Computed values

[ωB97M-V//ωB97X-D3(BJ)] gas-phase dissociation InH(NEt2)⁻ → In(NEt2) + H⁻ (remark: not checked against measurements): dissociation energy (T = 0 K) = 1.96 eV
[ωB97M-V//ωB97X-D3(BJ)] dissociation of gas-phase CF3COF⁺ into CF3CO⁺ and F, parent molecule: trifluoroacetyl fluoride (remark: not checked against measurements): dissociation energy (T = 0 K) = 1.45 eV